r2SCAN+rVV10//rev-vdW-DF2 gives SiO* on Al/Ni-terminated NiAl(110) (remark: the same calculation in rev-vdW-DF2 missed its lab check on binding energies) a Gibbs adsorption energy within the harmonic approximation at 200 °C and 10 Pa of -1.42 eV, a Gibbs adsorption energy within the harmonic approximation at 300 °C and 10 Pa of -1.17 eV and a Gibbs adsorption energy within the harmonic approximation at 400 °C and 10 Pa of -0.93 eV.
RPBE//rev-vdW-DF2 gives AlClI2* on Al/Co-terminated CoAl(110) (remark: the same calculation in rev-vdW-DF2 missed its lab check on binding energies; an adsorbate has partly split; some starts fell apart, so it may be short-lived) a Gibbs adsorption energy within the harmonic approximation at 200 °C and 10 Pa of -0.73 eV, a Gibbs adsorption energy within the harmonic approximation at 300 °C and 10 Pa of -0.45 eV and a Gibbs adsorption energy within the harmonic approximation at 400 °C and 10 Pa of -0.18 eV.
rev-vdW-DF2 gives CH4 adsorbed on Al-terminated γ-TiAl(110) (remark: this method missed its lab check on binding energies) a Gibbs adsorption energy within the harmonic approximation at 200 °C and 10 Pa of 0.68 eV, a Gibbs adsorption energy within the harmonic approximation at 300 °C and 10 Pa of 0.83 eV and a Gibbs adsorption energy within the harmonic approximation at 400 °C and 10 Pa of 0.98 eV.
optB88-vdW//rev-vdW-DF2 predicts that IrF5* on Al/Ir-terminated IrAl(110) (remark: the same calculation in rev-vdW-DF2 missed its lab check on binding energies; some starts fell apart, so it may be short-lived) has a Gibbs adsorption energy within the harmonic approximation at 200 °C and 10 Pa of -4.79 eV, a Gibbs adsorption energy within the harmonic approximation at 300 °C and 10 Pa of -4.49 eV and a Gibbs adsorption energy within the harmonic approximation at 400 °C and 10 Pa of -4.18 eV.
optB88-vdW//rev-vdW-DF2 gives BH2OC(CF3)(CHC(CF3)(O)) adsorbed on the Ru (0001) facet (remark: the same calculation in rev-vdW-DF2 missed its lab check on binding energies) a Gibbs adsorption energy within the harmonic approximation at 200 °C and 10 Pa of -1.66 eV, a Gibbs adsorption energy within the harmonic approximation at 300 °C and 10 Pa of -1.35 eV and a Gibbs adsorption energy within the harmonic approximation at 400 °C and 10 Pa of -1.04 eV.
r2SCAN+rVV10//rev-vdW-DF2 gives SiF2I2/RhSi(011) (MnP-type, Si-terminated, axes b < a < c) (remark: the same calculation in rev-vdW-DF2 missed its lab check on binding energies) a Gibbs adsorption energy within the harmonic approximation at 200 °C and 10 Pa of 0.57 eV, a Gibbs adsorption energy within the harmonic approximation at 300 °C and 10 Pa of 0.83 eV and a Gibbs adsorption energy within the harmonic approximation at 400 °C and 10 Pa of 1.08 eV.
optB88-vdW//rev-vdW-DF2 gives SiCl2* on Ni/Si-terminated NiSi(111) (remark: the same calculation in rev-vdW-DF2 missed its lab check on binding energies) a Gibbs adsorption energy within the harmonic approximation at 200 °C and 10 Pa of -1.07 eV, a Gibbs adsorption energy within the harmonic approximation at 300 °C and 10 Pa of -0.81 eV and a Gibbs adsorption energy within the harmonic approximation at 400 °C and 10 Pa of -0.56 eV.
r2SCAN+rVV10//rev-vdW-DF2 gives CHCOH adsorbed on Rh(211) (remark: the same calculation in rev-vdW-DF2 missed its lab check on binding energies; the slab's lower magnetic state isn't used) a Gibbs adsorption energy within the harmonic approximation at 200 °C and 10 Pa of -2.82 eV, a Gibbs adsorption energy within the harmonic approximation at 300 °C and 10 Pa of -2.54 eV and a Gibbs adsorption energy within the harmonic approximation at 400 °C and 10 Pa of -2.25 eV.
rev-vdW-DF2 predicts that Sc(acac)3 adsorbed on Sc/Si-terminated ScSi(010) (axes c < a < b) (acac: acetylacetonate) (remark: this method missed its lab check on binding energies; the program warned about an electronic state) has a Gibbs adsorption energy within the harmonic approximation at 200 °C and 10 Pa of -3.72 eV, a Gibbs adsorption energy within the harmonic approximation at 300 °C and 10 Pa of -3.34 eV and a Gibbs adsorption energy within the harmonic approximation at 400 °C and 10 Pa of -2.97 eV.
rev-vdW-DF2 predicts that SiHBr3 adsorbed on Si-terminated tetragonal MoSi2(112) (remark: this method missed its lab check on binding energies) has a Gibbs adsorption energy within the harmonic approximation at 200 °C and 10 Pa of 0.78 eV, a Gibbs adsorption energy within the harmonic approximation at 300 °C and 10 Pa of 1.04 eV and a Gibbs adsorption energy within the harmonic approximation at 400 °C and 10 Pa of 1.29 eV.
rev-vdW-DF2 predicts that BHF2 on the (111) surface of molybdenum (remark: this method missed its lab check on binding energies) has a Gibbs adsorption energy within the harmonic approximation at 200 °C and 10 Pa of 0.03 eV, a Gibbs adsorption energy within the harmonic approximation at 300 °C and 10 Pa of 0.28 eV and a Gibbs adsorption energy within the harmonic approximation at 400 °C and 10 Pa of 0.53 eV.
rev-vdW-DF2 predicts that SiH2Cl2/PtSi(011), Si-terminated, axes b < a < c (remark: this method missed its lab check on binding energies) has a Gibbs adsorption energy within the harmonic approximation at 200 °C and 10 Pa of 0.80 eV, a Gibbs adsorption energy within the harmonic approximation at 300 °C and 10 Pa of 1.02 eV and a Gibbs adsorption energy within the harmonic approximation at 400 °C and 10 Pa of 1.25 eV.
r2SCAN+rVV10//rev-vdW-DF2 predicts that Si3H8* on Co/Si-terminated CoSi(100) (remark: the same calculation in rev-vdW-DF2 missed its lab check on binding energies; an adsorbate has partly split; some starts fell apart, so it may be short-lived; the slab's lower magnetic state isn't used) has a Gibbs adsorption energy within the harmonic approximation at 200 °C and 10 Pa of -2.55 eV, a Gibbs adsorption energy within the harmonic approximation at 300 °C and 10 Pa of -2.24 eV and a Gibbs adsorption energy within the harmonic approximation at 400 °C and 10 Pa of -1.94 eV.
rev-vdW-DF2 gives SiCl2* on Si-terminated NiSi2(111) (remark: this method missed its lab check on binding energies) a Gibbs adsorption energy within the harmonic approximation at 200 °C and 10 Pa of -0.45 eV, a Gibbs adsorption energy within the harmonic approximation at 300 °C and 10 Pa of -0.20 eV and a Gibbs adsorption energy within the harmonic approximation at 400 °C and 10 Pa of 0.05 eV.
rev-vdW-DF2 predicts that CF2CO on the (211) surface of iridium (remark: this method missed its lab check on binding energies) has a Gibbs adsorption energy within the harmonic approximation at 200 °C and 10 Pa of -1.93 eV, a Gibbs adsorption energy within the harmonic approximation at 300 °C and 10 Pa of -1.63 eV and a Gibbs adsorption energy within the harmonic approximation at 400 °C and 10 Pa of -1.32 eV.
rev-vdW-DF2 gives the cyclo-CH2CH2CH2CH2CH2CH2 adsorption structure on Co(0001) (remark: this method missed its lab check on binding energies) a Gibbs adsorption energy within the harmonic approximation at 200 °C and 10 Pa of 0.49 eV, a Gibbs adsorption energy within the harmonic approximation at 300 °C and 10 Pa of 0.71 eV and a Gibbs adsorption energy within the harmonic approximation at 400 °C and 10 Pa of 0.93 eV.